First-principles data

We ran r2SCAN on r2SCAN+rVV10 geometries on a surface Ru atom (bonded to H and 9 Ru; 1.2 Å below the adsorbate-free surface's top heavy atom; one of 2 alike) beside intact adsorbed Hf(NEtMe)4 on Ru(0001), with a quarter layer of O in hcp hollows (2×2) (coverage 0.57 per nm²) and found that its ground-state QTAIM charge of Ru is 0.01 e and its Bader charge of Ru with the core hole (hole charge included) is -0.27 e.